Simulation summary

Formula & Space group & Case & Functional & Remark & Electron affinity χ [eV] & experiment \\
\hline
BaSeS & No. 9 & (0 1 0) surface, film thickness 9.8 Å & DFT (r2SCAN) & - & 3.00 & - \\
In$_4$Se$_3$S & No. 8 & two-dimensional structure, thickness of 2 layers & HSE06@PBE & doubtful & 4.32 & - \\
In2PSb & P3m1 & (11-20) surface, 8.7 Å film & DFT-PBE & - & 3.65 & - \\
c-BN & - & (1 1 0) surface, film thickness 3.8 Å & DFT (r2SCAN) & - & 5.44 & BN (cubic, F-43m): electron affinity -0.3 eV \\
CdCl2-type CoCl$_2$ & - & two-dimensional structure, thickness of 2 layers & rVV10 & - & 6.07 & - \\
wurtzite CdO & P63mc & (10-10) surface, 12.6 Å film & DFT-PBEsol & - & 5.43 & - \\
CdHgZn$_3$S$_5$ & No. 160 & (11$\bar{2}$0) surface, film thickness 7.8 Å & DFT (r2SCAN) & - & 4.13 & - \\
diamond cubic Si & Fd-3m & (111) surface, 9.5 Å film, hydrogen-capped & DFT-PBEsol & - & 3.79 & - \\
WS$_2$ & - & two-dimensional structure & DFT-PBE & - & 3.71 & - \\
Ge$_4$SSe$_3$ & - & two-dimensional structure & DFT-PBE & - & 3.26 & - \\
WMoSe4 & Pmma & sheet, 2 layers & r²SCAN+D3(BJ) & - & 3.91 & - \\
Cd2SeTe & P3m1 & (11-20) surface, 6.8 Å film & PBE+D3 & - & 3.98 & - \\
Pb$_4$SnSe$_5$ & No. 139 & (1 0 0) surface, film thickness 8.8 Å & DFT-PBEsol & - & 3.76 & - \\
Zn$_2$SeTe & No. 156 & (11$\bar{2}$0) surface, film thickness 4.1 Å & hybrid DFT (HSE06) & - & 2.69 & - \\
LiInF$_4$ & No. 60 & (0 1 0) surface, film thickness 11.7 Å & DFT-PBEsol & - & 6.11 & - \\
WSeS & No. 12 & two-dimensional structure, 1 ML & rev-vdW-DF2 & - & 3.73 & - \\
SnGeSe$_4$ & - & two-dimensional structure & DFT (r2SCAN) & - & 5.54 & - \\
B1 KH & - & (0 0 1) surface, film thickness 5.6 Å & hybrid DFT (HSE06) & doubtful: the cell, or its vacuum, may be too small for this result & 0.76 & - \\
rhombohedral Sb & - & (10$\bar{1}$1) surface, film thickness 3.6 Å & DFT-PBE & - & 4.61 & - \\
Janus SnSSe & No. 156 & two-dimensional structure, 1 ML & DFT (r2SCAN) & doubtful & 5.08 & - \\
InAl4As4Sb & Imm2 & (010) surface, 8.2 Å film & PBE+D4 & - & 4.15 & - \\
Si2CGe & R3m & (11-20) surface, 3.5 Å film & PW91 & - & 4.07 & - \\
La$_3$LuO$_6$ & No. 8 & (0 1 0) surface, film thickness 5.8 Å & DFT (r2SCAN) & doubtful: the cell's symmetry or starting geometry may have kept it from a lower structure & 1.01 & - \\
α-cristobalite SiO$_2$ & No. 92 & (1 0 0) surface, film thickness 10.1 Å & hybrid DFT (HSE06) & - & 4.20 & SiO2 (phase not stated): electron affinity 0.9 eV \\